Simulation summary

La12AgAu2Zn6Al3 (C2) by HSE06 (remark: doubtful: it includes the strain energy of another functional's geometry) -> energy of mixing ΔE_mix (reference states: La4AgZn2Al and La4AuZn2Al, both in space group C2/m) -1.056 meV per atom